Relaxed structures from a DFT study of an ordered monolayer of the thiol C11H25NS (R-SH → RS* + H*, R = 11-aminoundecyl, H* on a surface anion) on bare AlN(10-10)

They can include metastable forms, forms that only their symmetry keeps from distorting, and reference structures, such as a clean host or a free molecule. Many lattices were held, and may come from another functional. Learned potentials proposed many of the starting structures, and made any amorphous part.

A slab (40 Al, 22 C, 50 H, 42 N and 2 S atoms), relaxed in rev-vdW-DF2 with the first 40 atoms held:
156
Lattice="-13.2937 -1.4621 0 -0.3952 -5.8486 0 0 0 42" pbc="T T F"
N -5.389 -6.379 1
N -13.207 -4.917 1
N -2.651 -4.917 1
N -10.469 -3.455 1
N -7.731 -1.993 1
Al -12.383 -6.46 1.201
Al -9.645 -4.998 1.201
Al -6.907 -3.536 1.201
Al -4.17 -2.074 1.201
Al -1.432 -0.612 1.201
N -10.665 -6.383 1.84
Al -4.295 -5.133 1.763
N -7.927 -4.92 1.84
Al -12.113 -3.671 1.763
Al -1.557 -3.671 1.763
N -5.19 -3.458 1.84
Al -9.376 -2.209 1.763
N -13.008 -1.996 1.84
N -2.452 -1.996 1.84
Al -6.638 -0.747 1.763
N -4.031 -5.627 3.64
N -11.849 -4.165 3.64
N -1.293 -4.165 3.64
N -9.112 -2.703 3.64
N -6.374 -1.241 3.64
Al -10.961 -5.829 3.68
Al -0.405 -5.829 3.68
Al -8.223 -4.367 3.68
Al -5.485 -2.905 3.68
Al -2.747 -1.443 3.68
N -12.045 -7.092 4.535
Al -5.674 -5.846 4.512
N -9.308 -5.63 4.535
Al -2.936 -4.384 4.512
N -6.57 -4.168 4.535
Al -10.754 -2.921 4.512
Al -0.198 -2.921 4.512
N -3.832 -2.706 4.535
Al -8.017 -1.459 4.512
N -1.094 -1.244 4.535
N -5.395 -6.349 6.326
N -13.208 -4.901 6.322
N -2.672 -4.902 6.326
Al -6.841 -3.654 6.348
Al -4.115 -2.184 6.338
N -7.747 -1.977 6.324
Al -12.319 -6.582 6.359
Al -9.592 -5.101 6.352
N -10.484 -3.423 6.368
Al -1.369 -0.721 6.352
Al -7.047 -6.56 7.185
Al -12.153 -3.656 7.247
Al -1.578 -3.639 7.191
N -5.186 -3.45 7.222
Al -9.371 -2.17 7.245
N -13.011 -1.984 7.231
N -2.487 -1.962 7.232
N -10.664 -6.344 7.277
Al -4.298 -5.122 7.261
N -7.959 -4.887 7.251
N -1.281 -4.185 8.935
N -6.345 -1.263 8.931
Al -5.497 -2.963 9.026
Al -10.993 -5.861 9.112
Al -8.162 -4.367 9.083
N -11.87 -4.192 9.137
N -9.08 -2.698 9.139
Al -2.703 -1.433 9.064
Al -0.011 -0.009 9.087
N -4.036 -5.628 9.15
Al -10.844 -2.779 9.712
N -12.062 -7.082 9.929
Al -5.778 -5.794 9.894
Al -2.839 -4.374 9.932
N -6.565 -4.152 9.911
Al -0.346 -2.887 9.922
N -3.819 -2.748 9.883
Al -7.883 -1.45 9.94
N -1.099 -1.239 9.882
N -9.272 -5.675 9.956
H -4.029 -2.444 10.846
H -9.403 -5.372 10.933
S -6.214 -1.17 11.821
S -1.481 -3.943 11.892
H -2.382 -1.703 11.964
H -0.22 -0.71 12.343
H -6.971 -4.745 12.587
C -2.208 -2.475 12.732
H -12.196 -6.265 12.876
H -4.523 -5.379 12.916
H -12.576 -3.54 12.967
C -6.665 -5.682 13.084
H -3.17 -2.792 13.168
C -13.287 -2.742 13.261
H -10.648 -1.629 13.443
C -5.277 -5.551 13.712
H -10.628 -4.193 13.676
C -11.873 -6.821 13.775
H -7.408 -5.957 13.847
C -1.284 -1.901 13.801
H -9.444 -5.484 13.947
H -5.325 -3.451 14.218
H -4.607 -0.664 14.185
C -12.646 -1.813 14.291
H -1.858 -1.105 14.316
C -10.254 -4.909 14.435
H -7.895 -3.481 14.622
H -1.057 -2.666 14.565
H -0.53 -5.502 14.652
C -5.183 -4.419 14.739
H -3.021 -4.554 14.779
C -11.377 -5.858 14.853
H -9.095 -2.212 14.882
H -12.235 -5.258 15.218
H -12.325 -2.393 15.181
C -8.627 -3.095 15.355
H -6.015 -4.504 15.463
C -3.854 -4.418 15.499
C -9.696 -4.153 15.641
H -3.603 -2.282 15.606
H -11.036 -6.447 15.73
H -6.2 -1.721 15.72
H -7.954 -6.481 16.066
H -3.818 -5.298 16.169
H -10.534 -3.681 16.189
H -9.271 -4.895 16.344
C -3.607 -3.141 16.306
H -1.497 -3.594 16.412
C -6.973 -1.486 16.475
C -7.906 -2.68 16.64
H -1.891 -1.074 16.681
H -7.323 -3.533 17.036
H -4.441 -2.954 17.008
C -2.278 -3.161 17.068
H -13.018 -3.675 17.233
H -8.654 -2.445 17.422
H -0.46 -5.542 17.503
C -1.809 -1.778 17.53
H -6.099 -6.207 17.667
H -11.093 -2.133 17.677
N -6.298 -1.188 17.742
H -2.353 -3.845 17.933
H -9.675 -6.17 18.035
C -0.361 -1.766 18.022
H -11.945 -5.521 18.225
C -13.122 -1.831 18.345
H -2.486 -1.392 18.317
H -6.981 -1.016 18.486
C -11.612 -1.792 18.594
C -11.511 -6.241 18.948
H -0.254 -2.422 18.906
N -10.038 -6.178 18.993
H -0.759 -5.809 19.224
H -9.739 -5.292 19.41
H -11.323 -2.499 19.393
H -11.892 -5.958 19.944
